formula; symmetry; system; theory; remark; spin-spin contribution to the zero-field splitting D [MHz]; magnitude of the spin-spin contribution to the fine-structure parameter E [MHz]
4H-carborundum; -; Si vacancy defect next to a C vacancy defect, 4H, q = 0, S = 1, Si(h) and C(k) sites, approx. Cs point group; DD-PBE0 on HSE06 geometries; "such values missed their lab check; the ground state is unsure; not corrected for spin contamination; values under 150 MHz may be the supercell's"; 1787; 56
diamond (carbon); -; substitutional Mg, q = 0, S = 1, approx. C3v; PBEsol on HSE06 geometries; "such values missed their lab check; not a gapped ground state in this method; not corrected for spin contamination"; 1003; 0.00
aluminium nitride (AlN); -; antisite Al on the N sublattice, defect charge +1, electron spin 3/2, point symmetry close to C_3v; DD-PBE0 on HSE06 geometries; "such values missed their lab check; not corrected for spin contamination; values under 150 MHz may be the supercell's"; -124; 0.00
alpha-quartz silicon dioxide; -; N at the O position next to B at the Si position, charge state 0, total spin 1, approximate point group C1; DD-PBE0 on HSE06 geometries; "such values missed their lab check; the ground state is unsure; HSE06, which gave the structure, may spread the hole too far; not corrected for spin contamination; values under 150 MHz may be the supercell's"; 52716; 147
InGaZnO4; P2/m; interstitial N, Ga and Zn ordered in rows, charge +1, spin 1, about Cs symmetry; r²SCAN on HSE06 geometries; "such values missed their lab check; this charge is never the stable one; not corrected for spin contamination; values under 150 MHz may be the supercell's"; 33519; 147
elemental silicon (Si); -; vacancy next to substitutional In, -1 charge state, S = 1, nearly D3d; r²SCAN on HSE06 geometries; "such values missed their lab check; not corrected for spin contamination"; 222; 0.00